{"compound": "AgGaSrZn", "space_group": "R3m, rhombohedral", "method": "TM", "density of states within about 0.2 eV of the Fermi level [states/eV per atom]": 0.503, "mean Fermi velocity [10⁵ m/s]": 5.669}
{"compound": "Mg2PtRhCu4", "space_group": "I4/mmm", "method": "MS2", "density of states within about 0.2 eV of the Fermi level [states/eV per atom]": 0.310}
{"compound": "CIn2O", "space_group": "R-3m, rhombohedral", "method": "BEEF-vdW", "density of states within about 0.2 eV of the Fermi level [states/eV per atom]": 0.158}
{"compound": "GaSbV6", "space_group": "Pm-3, cubic", "method": "SOGGA11", "density of states within about 0.2 eV of the Fermi level [states/eV per atom]": 1.671}